single gas-phase pair of neutral He and Ar atoms, for the lowest-energy unrestricted determinant found
functional: scalar-relativistic r2SCAN
S² expectation value at an internuclear distance of 2 Å: 0.00
S² expectation value at an internuclear distance of 2.2 Å: 0.00
S² expectation value at an internuclear distance of 2.4 Å: 0.00
S² expectation value at an internuclear distance of 2.6 Å: 0.00
S² expectation value at an internuclear distance of 2.8 Å: 0.00

LaTe$_{2}$ (space group Pma2), r2SCAN-relaxed structure, b < a < c
functional: r2SCAN + spin-orbit coupling
remark: without dispersion, so weakly bound layers or chains may lie too far apart; its Fermi surface is small, so slight doping could change this greatly
G/A (ballistic) across (001): 0.00456 ×10¹⁵ S/m²
G/A (ballistic) across (100): 0.0253 ×10¹⁵ S/m²
G/A (ballistic) across (010): 0.0187 ×10¹⁵ S/m²
G/A (ballistic) across (110): 0.0182 ×10¹⁵ S/m²
G/A (ballistic) across (101): 0.0189 ×10¹⁵ S/m²
G/A (ballistic) across (011): 0.0171 ×10¹⁵ S/m²

clean TiN(100), reaction Ru(tmm)(CO)3 → Ru(tmm)(CO)2* + CO* (Ru(tmm)(CO)3 = tricarbonyl(trimethylenemethane)ruthenium) at a full inhibitor layer of thiophene (bound by thiophene → C4H3S* + ½ H2; 3.9 per nm²), supercell area of 1.78 nm²
functional: rev-vdW-DF2//r2SCAN+rVV10
remark: not checked against measurements; other bonds change too
reaction energy from the separated reactants to the adsorbed products: 1.04 eV

second transition state in the aqueous cleavage of the Ti-N bond of Ti(OH)3-NHTi(OH)3 (a cluster model of the oxidised surface of a nitride of Ti) by Cl⁻, 3 further explicit waters, etchant at 1 mol/L, a path on which the metal first binds the new group; at this point: 2 H transfers
functional: ωB97M-V/SMD//B3LYP-D4
Ti-N WBO (bond to leaving group): 0.43
IAO partial charge of the central Ti: 1.41 e
charge of the departing N atom in the intrinsic atomic orbital basis: -0.99 e